Calculations on CrTiVTe4 (No. 8) (wavelength: 633, thickness: 10) with DFT (r2SCAN) yield a minimum principal-axis plasma energy ħω_p,min of 0.86 eV, an ωp,mid/ωp,max (principal values) of 0.77, a reflectivity R(λ = 633 nm) of 36 %, a quasi-static Q_LSPR (−ε1/ε2) at 633 nm of 0.00, a CIELAB L* of 67 and a CIELAB a* of -1.

Calculations on Nb3Pd (Cmmm) (wavelength: 555, thickness: 200) with DFT (PBEsol) yield a minimum principal-axis plasma energy ħω_p,min of 4.81 eV, an ωp,mid/ωp,max (principal values) of 0.84, a reflectivity R(λ = 555 nm) of 64 %, a quasi-static Q_LSPR (−ε1/ε2) at 555 nm of 0.37, a CIELAB L* of 84 and a CIELAB a* of 2.

Calculations on MgTiIn2 (P4/mmm) (wavelength: 633, thickness: 10) with DFT (PBEsol) yield a minimum principal-axis plasma energy ħω_p,min of 3.95 eV, an ωp,mid/ωp,max (principal values) of 0.93, a reflectivity R(λ = 633 nm) of 51 %, a quasi-static Q_LSPR (−ε1/ε2) at 633 nm of 0.00, a CIELAB L* of 76 and a CIELAB a* of 1.

Calculations on Sc6AsS5 (C2/m) with DFT (r2SCAN) yield a minimum principal-axis plasma energy ħω_p,min of 5.16 eV, an ωp,mid/ωp,max (principal values) of 0.99, a solar absorptivity of a planar surface of 37 %, a visible light transmittance of a film 200 nm thick of 1 %, a quasi-static Q_LSPR (−ε1/ε2) at 555 nm of 0.38 and a reflectivity R(λ = 555 nm) of 30 %.